## monoclinic ordered Hf₀.₅Zr₀.₅O₂ (space group Pc), Mg–Ga complex (Mg_Hf–Ga_Hf), an ordered alloy
HSE06 hybrid DFT results
remark: the host may rearrange around Ga_Hf–Mg_Hf(0); the host may rearrange around Ga_Hf–Mg_Hf(-1)
transition level above valence band (0/-1): 1.26 eV
transition level below conduction band (0/-1): 4.32 eV

## tetragonal Ba₅Hf₄S₁₃ (space group I4/mmm)
r2SCAN+rVV10 results
volume: 25.4 Å³ per atom

## Sr₂MnGe₂O₇ melilite, (100) face, O-terminated, with Sr beneath
r2SCAN+U results
moment within spheres of topmost atoms (Mn): 3.84 μB

## monoclinic Y₄Ni₃Pt (space group Pm), (101) face, terminated by a half layer of Y, with Y, Ni and Ni beneath
r2SCAN meta-GGA results
work function: 2.90 eV

## 3R delafossite YCuO₂, (011̄2) face, O-terminated, with YCu beneath
r2SCAN meta-GGA results
surface energy: 0.81 J/m²

## rhombohedral UH₂Br (space group R3̄m)
r2SCAN+rVV10 results
layer electron affinity: 3.72 eV
layer thickness between outermost nuclei: 7.30 Å
layer strain when freed: 0.0 %
layer spacing in the crystal: 10.42 Å
shortest contact between layers: 3.84 Å

## monoclinic Rb₂NaAl₆F₂₁ (space group C2), Al-on-Na antisite defect (Al_Na)
r2SCAN with HSE06 band edges results
remark: further charges may be stable; By its imaginary polar vibration the perfect crystal would distort at 0 K, and these numbers are for the undistorted form
emission width at 300 K (hole capture at charge 0): 0.93 eV

## rhombohedral neodymium gallium borate (space group R32), substitutional Si impurity at the Ga site (Si_Ga), in the growth that favours it most
r2SCAN with HSE06 band edges results
formation energy with Fermi level at valence band top (charge +1): -2.24 eV
formation energy with Fermi level at valence band top (charge -1): 9.19 eV

## tetragonal platinous sulfide (space group P4₂/mmc), substitutional F impurity at the S site (F_S), in the growth that favours it most
r2SCAN with HSE06 band edges results
formation energy with Fermi level at valence band top (charge +1): 0.47 eV
formation energy with Fermi level at valence band top (charge 0): 1.92 eV

## double perovskite Ba₂YBiO₆, (110) face, terminated by a half layer of O, with a half layer of O and Ba₂YBiO₂ beneath, from the bulk band edges
HSE06 hybrid DFT results
electron affinity: 3.17 eV

## YPt3P (space group P4mm), (001) surface, ending in Y over Pt
r2SCAN meta-GGA results
work function: 3.55 eV

## orthorhombic Cu₂CdSiTe₂Se₂ (space group Fmm2), substitutional Ni impurity at the Cu site (Ni_Cu)
r2SCAN+rVV10 with HSE06 band edges results
zero phonon line (electron capture at charge +1): 0.69 eV
relaxation energy (electron capture at charge +1): 0.11 eV
emission peak if radiative (electron capture at charge +1): 0.58 eV
emission width at 300 K (electron capture at charge +1): 0.17 eV